[DFT-r2SCAN] AgNiCo8 (P3m1), point defect Pt_Co (site 5 of 8), 12.5% Pt: cell length a = 2.581 angstrom, c-axis length = 20.84 angstrom, average of the 12 shortest interatomic distances from the doping site = 2.625 angstrom, volumetric strain based on volume per atom = 5.448 %
[LAK] Ni4TaZrSi4 (Cmmm) (remark: doubtful: it includes the strain energy of another functional's geometry): heat of formation = -0.57 eV per atom
[DFT-HSE06] Ni3Ge (I4/mmm): density of states within about 0.2 eV of the Fermi energy = 0.352 states/eV per atom, average Fermi velocity = 6.750 10⁵ m/s
[HSE12s] Al3Pd2Nb3 (P-62m): V/N = 16.7 Å^3/atom
[DFT-PBEsol] ScMnFe2C (P4/mmm), neutral Sc-on-Mn antisite, 40-atom cell: average outward relaxation of the first-neighbor shell around the defect = 0.188 angstrom, largest displacement of a host atom = 0.188 angstrom
[DFT-r2SCAN] AlNa3F6 (P21/c), point defect Pb_Al, 1 in 4: calculated largest energy gap near the Fermi level = 4.469 eV, calculated HOMO-LUMO energy gap ΔE_HL = 0.607 eV
[BEEF-vdW] NbBaP2O8 (P-3m1) (remark: doubtful: it includes the strain energy of another functional's geometry): heat of formation = -2.60 eV per atom
[DFT-HSE06] Co5V4Sb5 (I-4), point defect Zr_V, 1 in 8: substitution energy E_sub = -0.25 eV
[DFT-r2SCAN] InZn2Y2 (P4/mbm), point defect Lu_Y, 1 in 12: density of states within about 0.4 eV of the Fermi energy = 0.654 states/eV per atom
[DFT-r2SCAN] ZnCd2Mg2S5 (Imm2), point defect As_S (site 5 of 5), 1 in 15: cell length a = 3.966 angstrom, b-axis length = 4.053 angstrom, c-axis length = 28.97 angstrom, average of the 4 shortest interatomic distances from the doping site = 2.599 angstrom, volumetric strain based on volume per atom = 1.033 %
[DFT-r2SCAN] (100) Zn3Cd2S4Se surface (Imm2), 5.9 Å film: calculated E_g^dir = 2.193 eV
[rVV10] PtTe (R-3m), point defect Se_Pt, 1 in 14: density of states within about 0.4 eV of the Fermi energy = 0.519 states/eV per atom
[DFT-r2SCAN] Zn4Ti7HfN4 (P-3m1), middle pair: density of states within about 0.4 eV of the Fermi energy = 0.471 states/eV per atom, E_int of the pair (< 0 for attraction) = -0.027 eV
[DFT-r2SCAN] (110) Au4HfMg3 surface (P4/mmm), 4.6 Å film: surface energy per unit area = 1.08 J m⁻²
[DFT-HSE06] MoScC2, (11-20)-cut slab, about 8 Å thick (on the ordered crystal's own axes), with Y for the outermost Sc: magnetization M = 0.15 μB/atom
[DFT-PBEsol] Ba5Se2S2Te (Cm): calculated bandgap energy = 1.71 eV
[r2SCAN+D3(BJ)] (110) CdCN2 surface (I-42d), 13.8 Å film: conduction band minimum below the vacuum level = 3.66 eV
[rMS-RPBEl] (010) BaSrCdPBi surface (Cmc21), 17.0 Å film (remark: doubtful: it includes the strain energy of another functional's geometry): surface energy per unit area = 0.74 J m⁻²
[r2SCAN+D4] La2H2Cl3I (P3m1), point defect S_Cl (site 2 of 3), 1 in 12: substitution energy E_sub = 3.15 eV
[HSE03] Ta3Au2 (I4/mmm), (001) surface, 15.2 Å film: density of states within about 0.2 eV of the Fermi energy = 0.655 states/eV per atom
[HSE06+D3(BJ)] BSeS (P-1), point defect V_Se⁰, 36-atom cell: calculated largest energy gap near the Fermi level = 2.679 eV, calculated HOMO-LUMO energy gap ΔE_HL = 2.679 eV
[PET-MAD-S 1.6 (machine-learned potential)] AgBiSF2 (Cmcm) (remark: without LO-TO splitting): highest-frequency Γ mode without LO–TO splitting = 384 1/cm
[DFT-r2SCAN] (010) Ti2Zr2C3 surface (C2/m), 8.1 Å film: electron work function = 3.08 eV
[DFT-r2SCAN] hexagonal BN, 2D slab, 5 layers: conduction band minimum below the vacuum level = 1.25 eV [observed: BN (cubic, F-43m): electron affinity = -0.3 eV]
[PET-OMat-S (machine-learned potential)] Ir5Cr (Amm2) (remark: without LO-TO splitting): highest-frequency Γ mode without LO–TO splitting = 261 1/cm
[DFT-r2SCAN] Fe5Si3 (P63/mcm), point defect Ni_Fe (8-fold site), 1 in 20: density of states within about 0.4 eV of the Fermi energy = 0.669 states/eV per atom, spin polarisation of the electronic states near the Fermi level = -59.05 %, total magnetization of the cell = 35.63 μ_B, maximum atom-resolved spin moment = 2.291 μ_B
[DD-RSH-CAM] Ta3NaK2O9 (P-3m1), point defect Nb_Ta (site 1 of 2), 1 in 6 (remark: doubtful: the cells may differ in a second way, such as a distortion that only some of them made, so their differences needn't come from the stated change): calculated largest energy gap near the Fermi level = 4.540 eV, calculated HOMO-LUMO energy gap ΔE_HL = 4.540 eV
[DFT-r2SCAN] TlNaK2I4 (P2/m), point defect Se_I (next to 3 K, 2 Na and 1 Tl), 1 in 16: calculated largest energy gap near the Fermi level = 2.868 eV, calculated HOMO-LUMO energy gap ΔE_HL = 0.659 eV
[DFT-HSE06] PdLa2BaO5 (P4/mbm): cell length a = 6.869 angstrom, c-axis length = 5.923 angstrom
[PET-MAD-S 1.6 (machine-learned potential)] Pb2Cd2P3Sb (C2): compression modulus = 50 GPa
[DFT-PBEsol] eta-Sn4Au (Ccce): heat of formation = -0.13 eV per atom [observed: Sn4Au (phase not stated): formation enthalpy = -9.25 kcal/mol (298.15 K)]
[DFT-HSE06] (11-20) Pd4Sc2LaMg surface (R-3m), 4.6 Å film (remark: doubtful: it includes the strain energy of another functional's geometry): surface energy per unit area = 1.08 J m⁻²